gaseous WFCl3, name: trichlorofluorotungsten
functional: binary-encounter-Bethe (BEB) theory on Hartree-Fock orbitals with an ωB97M-V threshold
remark: not checked against measurements; Hartree-Fock's electronic state may differ from DFT's
total electron-impact ionization cross section at 70 eV: 13.8 Å²
total electron-impact ionization cross section at 100 eV: 13.5 Å²
total electron-impact ionization cross section at 200 eV: 10.9 Å²
total electron-impact ionization cross section at 500 eV: 6.50 Å²
total electron-impact ionization cross section at 1000 eV: 3.97 Å²

gaseous Hf(SiCl3)Cl3, name: trichloro(trichlorosilyl)hafnium
functional: binary-encounter-Bethe (BEB) theory on Hartree-Fock orbitals with an ωB97M-V threshold
remark: not checked against measurements; Hartree-Fock's electronic state may differ from DFT's
total electron-impact ionization cross section at 70 eV: 23.5 Å²
total electron-impact ionization cross section at 100 eV: 22.6 Å²
total electron-impact ionization cross section at 200 eV: 17.6 Å²
total electron-impact ionization cross section at 500 eV: 10.2 Å²
total electron-impact ionization cross section at 1000 eV: 6.10 Å²

gaseous GeMe3(iPr), name: isopropyltrimethylgermane
functional: binary-encounter-Bethe (BEB) theory on Hartree-Fock orbitals with an ωB97M-V threshold
remark: not checked against measurements
total electron-impact ionization cross section at 70 eV: 20.4 Å²
total electron-impact ionization cross section at 100 eV: 19.7 Å²
total electron-impact ionization cross section at 200 eV: 15.4 Å²
total electron-impact ionization cross section at 500 eV: 8.86 Å²
total electron-impact ionization cross section at 1000 eV: 5.33 Å²

gaseous RuCpMe(CO)2, name: dicarbonyl(cyclopentadienyl)(methyl)ruthenium
functional: binary-encounter-Bethe (BEB) theory on Hartree-Fock orbitals with an ωB97M-V threshold
remark: not checked against measurements; Hartree-Fock's electronic state may differ from DFT's
total electron-impact ionization cross section at 70 eV: 23.0 Å²
total electron-impact ionization cross section at 100 eV: 22.9 Å²
total electron-impact ionization cross section at 200 eV: 18.8 Å²
total electron-impact ionization cross section at 500 eV: 11.3 Å²
total electron-impact ionization cross section at 1000 eV: 6.95 Å²

gaseous RhHCl, name: chlorohydridorhodium
functional: binary-encounter-Bethe (BEB) theory on Hartree-Fock orbitals with an ωB97M-V threshold
remark: not checked against measurements; Hartree-Fock's electronic state may differ from DFT's
total electron-impact ionization cross section at 70 eV: 9.29 Å²
total electron-impact ionization cross section at 100 eV: 9.04 Å²
total electron-impact ionization cross section at 200 eV: 7.27 Å²
total electron-impact ionization cross section at 500 eV: 4.33 Å²
total electron-impact ionization cross section at 1000 eV: 2.64 Å²

gaseous MoSF2, name: difluorosulfidomolybdenum
functional: binary-encounter-Bethe (BEB) theory on Hartree-Fock orbitals with an ωB97M-V threshold
remark: not checked against measurements; Hartree-Fock's electronic state may differ from DFT's
total electron-impact ionization cross section at 70 eV: 8.77 Å²
total electron-impact ionization cross section at 100 eV: 8.88 Å²
total electron-impact ionization cross section at 200 eV: 7.53 Å²
total electron-impact ionization cross section at 500 eV: 4.69 Å²
total electron-impact ionization cross section at 1000 eV: 2.92 Å²

gaseous CHFI2, name: fluorodiiodomethane
functional: binary-encounter-Bethe (BEB) theory on Hartree-Fock orbitals with an ωB97M-V threshold
remark: not checked against measurements
total electron-impact ionization cross section at 70 eV: 12.6 Å²
total electron-impact ionization cross section at 100 eV: 11.9 Å²
total electron-impact ionization cross section at 200 eV: 9.08 Å²
total electron-impact ionization cross section at 500 eV: 5.20 Å²
total electron-impact ionization cross section at 1000 eV: 3.12 Å²

gaseous GeMe3(vinyl), name: trimethyl(vinyl)germane
functional: binary-encounter-Bethe (BEB) theory on Hartree-Fock orbitals with an ωB97M-V threshold
remark: not checked against measurements
total electron-impact ionization cross section at 70 eV: 17.0 Å²
total electron-impact ionization cross section at 100 eV: 16.3 Å²
total electron-impact ionization cross section at 200 eV: 12.7 Å²
total electron-impact ionization cross section at 500 eV: 7.31 Å²
total electron-impact ionization cross section at 1000 eV: 4.40 Å²